formula & space group & system & method & result \\
\hline
Ca1 O6 Pd1 Te1 (0001) & P$\bar{3}$1c & top layer half a plane of Ca, then 3 O & r²SCAN & filled surface states above valence top 0.17 eV; tensile surface stress averaged over directions -1.3 N/m \\
Ba1 La1 Rh1 & R$\bar{3}$m & - & r2SCAN+rVV10 & formation energy -0.39 eV per atom \\